Simulation summary

r2SCAN run on carbon solute at the Σ11[11̄0](332) symmetrical tilt grain boundary in face-centered cubic copper, most stable interstitial site, one solute atom per 1.20 nm² (remark: this method missed its lab check) finished: segregation energy from an interstitial site in bulk Cu (negative if bound) = -0.93 eV